DFT results

Calculations on NaLiV2O6 (No. 15) with DFT-PBEsol yield an average bond length from Na to its 6 closest atoms of 2.413 Å and an average bond length from Li to its 6 closest atoms of 2.347 Å. Calculations on α-sodium metavanadate (No. 15) with DFT-PBEsol yield an average bond length from Na to its 6 closest atoms of 2.427 Å.